First-principles data

compound  case  functional  remark  NQCC C_Q for ¹⁷O [MHz]  quadrupole asymmetry parameter η
amorphous InGaZnO4 (cooled at 3 K/ps)  O atom (bonded to 1 In, 1 Ga and 2 Zn; to 1 In, 1 Ga and 1 Zn without the defect; 3.16 Å from the defect) at interstitial H (charge -1; as a hydroxyl; nearest metals Ga at 2.4 Å, Ga at 2.4 Å, Zn at 2.5 Å, In at 3.1 Å and In at 3.2 Å)  r2SCAN  such values missed their lab check; a learned potential made the glass; metals trap two of the electrons, and in HSE06 such forms are almost never as stable as charge +1; includes a lasting rearrangement of the glass  -2.47  0.80